Within r²SCAN, BaMo2N4 in P6322 is found to have a solar-weighted absorptance of a planar surface of 55 %, a daylight transmittance at a film thickness of 200 nm of 5 %, an E_p,mid/E_p,max of the three principal plasma energies of 1, a power reflection coefficient at 555 nm of 21 %, a plasmonic FOM (−Re ε/Im ε) at 555 nm of 0.00 and a reflectance contrast between polarisations at 555 nm of 37 points.

Zr2Ag in I4/mmm was studied in r²SCAN, where its solar-weighted absorptance of a planar surface equals 41 %, its plasmonic FOM (−Re ε/Im ε) at 633 nm equals 0.00, its power reflection coefficient at 633 nm equals 58 %, its daylight transmittance at a film thickness of 10 nm equals 18 %, its reflectance contrast between polarisations at 633 nm equals 1 points and its mean interband contribution to Im ε between 800 and 2500 nm equals 34.1.

NiGa in P6/mmm was studied in r²SCAN, where its solar-weighted absorptance of a planar surface equals 36 %, its plasmonic FOM (−Re ε/Im ε) at 555 nm equals 0.50, its power reflection coefficient at 555 nm equals 61 %, its daylight transmittance at a film thickness of 10 nm equals 29 %, its reflectance contrast between polarisations at 555 nm equals 14 points and its E_p,mid/E_p,max of the three principal plasma energies equals 0.35.

Within r²SCAN, Y3Pd in Pnma is found to have a solar-weighted absorptance of a planar surface of 44 %, a plasmonic FOM (−Re ε/Im ε) at 633 nm of 0.20, a power reflection coefficient at 633 nm of 56 %, a daylight transmittance at a film thickness of 10 nm of 29 %, a reflectance contrast between polarisations at 633 nm of 13 points and an E_p,mid/E_p,max of the three principal plasma energies of 0.93.

Y3SeI2 in R-3m was studied in r²SCAN+rVV10, where its solar-weighted absorptance of a planar surface equals 42 %, its plasmonic FOM (−Re ε/Im ε) at 633 nm equals 0.38, its power reflection coefficient at 633 nm equals 59 %, its daylight transmittance at a film thickness of 10 nm equals 37 % and its reflectance contrast between polarisations at 633 nm equals 2 points.

SrCa3Pt in Amm2 was studied in r²SCAN, where its solar-weighted absorptance of a planar surface equals 35 %, its plasmonic FOM (−Re ε/Im ε) at 633 nm equals 1.24, its power reflection coefficient at 633 nm equals 68 %, its daylight transmittance at a film thickness of 10 nm equals 58 %, its reflectance contrast between polarisations at 633 nm equals 5 points and its E_p,mid/E_p,max of the three principal plasma energies equals 0.93.

Within r²SCAN, Ag3Sn2Sb in P63/mmc is found to have a solar-weighted absorptance of a planar surface of 19 %, a plasmonic FOM (−Re ε/Im ε) at 633 nm of 1.49, a power reflection coefficient at 633 nm of 81 %, a daylight transmittance at a film thickness of 10 nm of 23 %, a reflectance contrast between polarisations at 633 nm of 6 points and a mean interband contribution to Im ε between 800 and 2500 nm of 53.1.

PdNb2S6 in C2/m was studied in r²SCAN+rVV10, where its solar-weighted absorptance of a planar surface equals 65 %, its plasmonic FOM (−Re ε/Im ε) at 633 nm equals 0.00, its power reflection coefficient at 633 nm equals 35 %, its daylight transmittance at a film thickness of 10 nm equals 40 %, its reflectance contrast between polarisations at 633 nm equals 12 points and its mean interband contribution to Im ε between 800 and 2500 nm equals 4.7.

Pd2Sb in Fm-3m was studied in r²SCAN, where its solar-weighted absorptance of a planar surface equals 29 %, its plasmonic FOM (−Re ε/Im ε) at 800 nm equals 3.87, its power reflection coefficient at 800 nm equals 89 %, its daylight transmittance at a film thickness of 10 nm equals 59 % and its reflectance contrast between polarisations at 800 nm equals 0 points.

Within r²SCAN, CaPdSn2 in Cmcm is found to have a solar-weighted absorptance of a planar surface of 44 %, a plasmonic FOM (−Re ε/Im ε) at 633 nm of 0.00, a power reflection coefficient at 633 nm of 50 % and a daylight transmittance at a film thickness of 10 nm of 26 %.

Within r²SCAN, MoNiP in P-62m is found to have a solar-weighted absorptance of a planar surface of 46 %, a plasmonic FOM (−Re ε/Im ε) at 633 nm of 0.00, a power reflection coefficient at 633 nm of 49 %, a reflectance contrast between polarisations at 633 nm of 0 points, an E_p,mid/E_p,max of the three principal plasma energies of 0.97 and a daylight transmittance at a film thickness of 10 nm of 22 %.

Within r²SCAN, CaPd2Ge2 in P4/nmm is found to have a solar-weighted absorptance of a planar surface of 30 %, a plasmonic FOM (−Re ε/Im ε) at 633 nm of 1.12, a power reflection coefficient at 633 nm of 72 %, a daylight transmittance at a film thickness of 10 nm of 42 % and a reflectance contrast between polarisations at 633 nm of 1 points.

Within r²SCAN, BaCu2Ge2 in I4/mmm is found to have a solar-weighted absorptance of a planar surface of 46 %, a plasmonic FOM (−Re ε/Im ε) at 532 nm of 0.01, a power reflection coefficient at 532 nm of 49 %, a daylight transmittance at a film thickness of 10 nm of 29 % and a reflectance contrast between polarisations at 532 nm of 9 points.

Within r²SCAN, AuGa9 in R32 is found to have a solar-weighted absorptance of a planar surface of 18 %, a plasmonic FOM (−Re ε/Im ε) at 633 nm of 1.17, a power reflection coefficient at 633 nm of 82 %, a daylight transmittance at a film thickness of 10 nm of 12 %, a reflectance contrast between polarisations at 633 nm of 10 points and a mean interband contribution to Im ε between 800 and 2500 nm of 93.8.

Within r²SCAN, RhSn4 in P3121 is found to have a solar-weighted absorptance of a planar surface of 37 %, a plasmonic FOM (−Re ε/Im ε) at 532 nm of 0.16, a power reflection coefficient at 532 nm of 63 %, a daylight transmittance at a film thickness of 10 nm of 12 %, a reflectance contrast between polarisations at 532 nm of 1 points and an E_p,mid/E_p,max of the three principal plasma energies of 0.67.

Within r²SCAN, ThRh2Si2 in I4/mmm is found to have a solar-weighted absorptance of a planar surface of 45 %, a plasmonic FOM (−Re ε/Im ε) at 633 nm of 0.00, a power reflection coefficient at 633 nm of 49 % and a daylight transmittance at a film thickness of 10 nm of 30 %.